First-principles data

We ran HSE06@PBE on the (11-20) face of Ba2CaF6 (barium calcium fluoride) in P-3m1, #164 (8.5 Å thick) and found that its E_vac − E_VBM is 8.27 eV.

We ran PBE on an ordered InSe0.5S0.5(1 0 0) slab in Pmn2_1, #31 (6.1 Å thick) and found that its E_vac − E_VBM is 5.31 eV.

When a sheet of SnSb2Te4 in R-3m (1 layer) is calculated with LDA, the E_vac − E_VBM is 5.00 eV.

When an ordered ZnSe0.5Te0.5(11-20) slab in P3m1, #156 (4.2 Å thick) is calculated with HSE06@PBE, the E_vac − E_VBM is 6.41 eV.

We ran optB88-vdW on a two-dimensional structure of HfZrPtS6 (hafnium zirconium platinum sulfide) and found that its E_vac − E_VBM is 6.57 eV.

Measurements on KI (Fm-3m) find an ionisation energy of 7.19 eV (photoelectric threshold). When a rock-salt KI(0 0 1) slab (14.0 Å thick) is calculated with LDA, the E_vac − E_VBM is 5.89 eV.

When an antifluorite Li2S(1 1 0) slab (6.0 Å thick) is calculated with PBE, the E_vac − E_VBM is 5.31 eV.

We ran PBE+D3 on the (11-20) surface of SnCd2Se2Te in P-3m1 (8.3 Å film) and found that its E_vac − E_VBM is 4.37 eV.

We ran PBE on an ordered Sc0.75In0.25N(0 1 0) slab in C2/m, #12 (6.4 Å thick) and found that its E_vac − E_VBM is 4.16 eV.

We ran LDA on the (0 1 0) face of Al2InGa3Sb6 (aluminum indium gallium antimonide) in Cm, #8 (13.1 Å thick) and found that its E_vac − E_VBM is 4.80 eV.

When an ordered Hg0.5Zn0.5S(11-20) slab in R3m, #160 (4.0 Å thick) is calculated with HSE06@PBE, the E_vac − E_VBM is 6.66 eV.

When the (010) surface of GeSi2N4 in P21/m (7.5 Å film) is calculated with LDA, the E_vac − E_VBM is 6.00 eV.

We ran PBE+D3 on an ordered AlP0.5As0.5(11-20) slab in R3m, #160 (3.9 Å thick) and found that its E_vac − E_VBM is 5.82 eV.

When the (001) surface of rutile HfO2 in P42/mnm (6.4 Å film) is calculated with PBEsol, the E_vac − E_VBM is 6.51 eV.

We ran PBE on the (1 0 0) face of Pb4SnSe5 (lead tin selenide) in I4/mmm, #139 (4.4 Å thick) and found that its E_vac − E_VBM is 4.70 eV.

When a HfGeN2O(0 1 0) slab in Cc, #9 (6.2 Å thick) is calculated with TPSS, the E_vac − E_VBM is 4.98 eV.